rhombohedral AlZnInO4 (R3m), in the ScZnInO4 lattice
functional: DFT-PBEsol
⟨dNN⟩: 2.020 Å
average Al-site bond length (5 nearest neighbors): 1.949 Å

VS2, 2D slab
functional: DFT-r2SCAN
E_vac − E_CBM: 5.79 eV

Ga6P5As (Pmm2), -0.8% biaxial strain in the (100) plane
functional: MACE-MPA-0 (machine-learned potential)
mean atomic volume: 21.1 Å³ per atom

elpasolite Cs2LiYCl6, (110) biaxial strain, ε = -0.5%
functional: DFT-PBE
energy relative to the unstrained structure: 0.237 meV/atom
average of the two in-plane principal stresses (tension taken as positive): -0.190 GPa